First-principles data

Electrons as charge carriers in Li₄GeO₄ (Cmcm, no. 63) was studied in r2SCAN+SOC, where its S at carrier concentration 1e+18 cm⁻³ and T = 900 K equals -568 μV/K, its S at carrier concentration 1e+19 cm⁻³ and T = 900 K equals -371 μV/K and its S at carrier concentration 1e+20 cm⁻³ and T = 900 K equals -184 μV/K. Electrons in BaCaZnTe3 (Cmcm) was studied in HSE06+SOC, where its S at carrier concentration 1e+18 cm⁻³ and T = 900 K equals -538 μV/K, its S at carrier concentration 1e+19 cm⁻³ and T = 900 K equals -342 μV/K and its S at carrier concentration 1e+20 cm⁻³ and T = 900 K equals -166 μV/K.